## bare W(110), reaction HBpin → B(pin)* + H* (HBpin = pinacolborane), 1.13 nm² cell
r2SCAN+rVV10 results
B–H separation at the saddle point for the bond that breaks: 1.74 Å
lower bound on the magnitude of the imaginary vibrational frequency at the transition state: 617 1/cm
ZPE correction to the transition-state energy, relative to the separated reactants: -0.15 eV

## bare Cu(111), reaction HBpin → B(pin)* + H* (HBpin = pinacolborane), 0.88 nm² cell
r2SCAN+rVV10 results
B–H separation at the saddle point for the bond that breaks: 1.70 Å
lower bound on the magnitude of the imaginary vibrational frequency at the transition state: 679 1/cm
ZPE correction to the transition-state energy, relative to the separated reactants: -0.16 eV